Calculated properties

Formula; Space group; Functional; Absorption of a small sphere in water (400 to 700 nm) [μm²/μm³]; Absorption of a small sphere in water (700 to 1350 nm) [μm²/μm³]
Hf₂Co₃Ir; R3̄m; DFT (r2SCAN); 11; 3.7